Simulation summary

r²SCAN+D3(BJ) gives substitutional bromine in trigonal elemental selenium (1-in-27 replacement) a substitutional energy of 0.7 eV.

r²SCAN gives a zinc-for-indium substitution (site 3 of 4) in In4GaAs2Sb3 (Cm, #8) (1-in-12 replacement) a substitutional energy of 0.4 eV.

GGA-PBEsol predicts that a gallium-for-copper substitution in Mg3CuO4 (Pm-3m, #221) (1-in-4 replacement) has a substitutional energy of -2.5 eV.

optB88-vdW gives a tin-for-antimony substitution in Ti4Sb3 (I-43d, #220) (1-in-12 replacement) (remark: doubtful: it includes the strain energy of another functional's geometry) a substitutional energy of 0.3 eV.

MACE-MPA-0 (machine-learned potential) predicts that Be substituting for Ga in Ti2GaAs3 (P-6m2) (1 in 4) has a substitutional energy of 0.3 eV.

GGA-PBE gives a lanthanum-for-barium substitution (5-fold site) in Ba5Al5Pb (P-6m2, #187) (1-in-15 replacement) a substitutional energy of -0.2 eV.

GGA-PBE gives a hafnium-for-tantalum substitution (8-fold site) in Ta3Ru5B2 (P4/mbm, #127) (1-in-12 replacement) a substitutional energy of -0.3 eV.

revTPSS gives Si substituting for Ge in YAl2Ge2 (P-3m1) (1 in 12) (remark: doubtful: it includes the strain energy of another functional's geometry) a substitutional energy of 0.1 eV.